DFT results

We ran DFT (r2SCAN) on OsRb$_{3}$Cs$_{2}$O$_{6}$ (#12) and found that its quadrupole coupling size (Os) is 416 MHz and its highest NQR line (Os) is 208 MHz.
We ran r2SCAN+U+rVV10 on Os$_{2}$CoF$_{12}$ (#2) and found that its quadrupole coupling size (Os) is 8.13 MHz and its highest NQR line (Os) is 4.21 MHz.
When Ir$_{4}$MnTi$_{3}$ (#123) is calculated with DFT (r2SCAN), the quadrupole coupling size (Ir) is 170 MHz and the highest NQR line (Ir) is 96.9 MHz.
We ran DFT (r2SCAN) on Ba2IrPt3Sn4 (P-4m2) and found that its quadrupole coupling size (Ir) is 38.0 MHz and its highest NQR line (Ir) is 19.0 MHz.
We ran DFT (r2SCAN) on CaAu2Al (R-3m) and found that its quadrupole coupling size (Au) is 301 MHz and its highest NQR line (Au) is 150 MHz.
We ran r2SCAN+rVV10 on IrRbH$_{2}$Cl$_{8}$ (#2) and found that its quadrupole coupling size (Ir) is 444 MHz and its highest NQR line (Ir) is 224 MHz.
We ran DFT (r2SCAN) on Zn$_{8}$Ir$_{2}$Ni (#71) and found that its quadrupole coupling size (Ir) is 344 MHz and its highest NQR line (Ir) is 198 MHz.
When IrPdCaO$_{6}$ (#163) is calculated with DFT (r2SCAN), the quadrupole coupling size (Ir) is 183 MHz and the highest NQR line (Ir) is 91.7 MHz.
When NiIrSn2 (Pmma) is calculated with DFT (r2SCAN), the quadrupole coupling size (Ir) is 717 MHz and the highest NQR line (Ir) is 359 MHz.
We ran DFT (r2SCAN) on Ir$_{2}$RuHf (#123) and found that its quadrupole coupling size (Ru) is 17.5 MHz, its highest NQR line (Ru) is 5.26 MHz, its field gradient Vzz (Ir) is 6.55 ×10²¹ V/m², its field gradient's asymmetry (Ir) is 0.84, its quadrupole coupling size (Ir) is 129 MHz and its highest NQR line (Ir) is 71.8 MHz.
When Hf2IrB2 (P4/mbm) is calculated with DFT (r2SCAN), the quadrupole coupling size (Ir) is 173 MHz, the highest NQR line (Ir) is 86.4 MHz and the field gradient's asymmetry (B) is 0.63.
We ran r2SCAN+rVV10 on PaHgSrCl$_{6}$ (#163) and found that its quadrupole coupling size (Hg) is 9.30 MHz and its highest NQR line (Hg) is 4.65 MHz.
We ran r2SCAN+rVV10 on TaAuRb$_{2}$Se$_{4}$ (#70) and found that its quadrupole coupling size (Au) is 174 MHz, its highest NQR line (Au) is 87.4 MHz and its field gradient's asymmetry (Ta) is 0.24.
We ran DFT (r2SCAN) on V2MnIr3 (Cmmm) and found that its quadrupole coupling size (Mn) is 2.29 MHz and its highest NQR line (Mn) is 0.677 MHz.
When AuPd$_{6}$La$_{2}$B (#12) is calculated with DFT (r2SCAN), the quadrupole coupling size (Au) is 525 MHz and the highest NQR line (Au) is 264 MHz.
We ran r2SCAN+rVV10 on Tl3Bi2SbTe6 (C2/m) and found that its quadrupole coupling size (Sb) is 7.61 MHz and its highest NQR line (Sb) is 2.23 MHz.
When double perovskite OsPr$_{2}$LiO$_{6}$ is calculated with DFT (r2SCAN), the quadrupole coupling size (Os) is 53.8 MHz and the highest NQR line (Os) is 30.1 MHz.
When HgMgP$_{2}$O$_{7}$ (#2) is calculated with DFT (r2SCAN), the quadrupole coupling size (Hg) is 293 MHz and the highest NQR line (Hg) is 153 MHz.
We ran DFT (r2SCAN) on GaAuSc$_{2}$ (#123) and found that its quadrupole coupling size (Au) is 20.9 MHz and its highest NQR line (Au) is 10.5 MHz.
When AuIrMg$_{2}$ (#139) is calculated with DFT (r2SCAN), the quadrupole coupling size (Ir) is 348 MHz, the highest NQR line (Ir) is 174 MHz, the field gradient Vzz (Au) is 23.0 ×10²¹ V/m², the field gradient's asymmetry (Au) is 0.00, the quadrupole coupling size (Au) is 304 MHz and the highest NQR line (Au) is 152 MHz.
We ran r2SCAN+rVV10 on HgSrNa$_{2}$Sb$_{2}$ (#26) and found that its quadrupole coupling size (Hg) is 120 MHz and its highest NQR line (Hg) is 68.9 MHz.
When SnIr$_{3}$La$_{2}$ (#166) is calculated with DFT (r2SCAN), the quadrupole coupling size (Ir) is 300 MHz and the highest NQR line (Ir) is 172 MHz.
When NpHgBa$_{2}$S$_{6}$ (#14) is calculated with r2SCAN+rVV10, the quadrupole coupling size (Hg) is 356 MHz and the highest NQR line (Hg) is 178 MHz.
When ZnIrNi$_{2}$B (#123) is calculated with DFT (r2SCAN), the quadrupole coupling size (Ir) is 541 MHz and the highest NQR line (Ir) is 271 MHz.